Computed values

Formula  System  Method  Remark  Result
R-3m Ba3P2O8(0001) on P-4m2 AlGaAs2(100) [zincblende (110)]  -  r²SCAN+rVV10  -  work per unit area to separate the interface into two free surfaces 0.21 J m⁻²; shortest distance across the interface 3.49 Å; dipole-induced potential shift at the interface -0.45 eV
ZnSnSb2(110)/ScNiBi(110) heterojunction  -  r²SCAN+rVV10 with HSE06 band edges  -  valence band offset E_v(ZnSnSb2) − E_v(ScNiBi) -0.44 eV; conduction band offset E_c(ZnSnSb2) − E_c(ScNiBi) -0.28 eV
(10-11)-oriented Ti5Si3 contact on (001)-oriented silicon, with carbon substituted for silicon at the interface  incorporated dose: 1.69x10^14 at/cm2  r²SCAN  another sort of site lies lower; the contact is strongly strained; a lone dopant may differ; an idealized interface; this method failed its lab check  energy for Si-site substitution in the Ti5Si3 interior with respect to the main interfacial site 1.10 eV; interstitial energy in the Ti5Si3 interior with respect to the main interface site -2.26 eV
Ta3Sn on GaP(001)  -  r²SCAN with HSE06 band edges  this method failed its lab check  barrier height Φ_Bn 0.99 eV; barrier height Φ_Bp 1.25 eV